formula, space group, system, functional, result
Ge2Si3, Imma, +1% biaxial strain in the (010) plane, DFT-r2SCAN, d_max from Si to its first coordination shell 2.418 Å; out-of-plane strain ε⊥ for the (010) orientation -0.408 %
lithium rhodium hydride Li3RhH6, #12, -, PET-OMat-S (machine-learned potential), E_f -0.41 eV/atom